DFT results

r²SCAN ΔSCF run on amorphous InGaZnO4, Zn atom (neighbours O at 2.02, 2.07, 2.10, 2.10, 2.22 and 2.36 Å; nearest metal Ga at 2.86 Å), defect-free, quenched sample 5 (remark: not checked against measurements; a learned potential made the glass) finished: Zn 2p core-level shift (CLS) from the mean Zn binding energy in the pristine film = -0.14 eV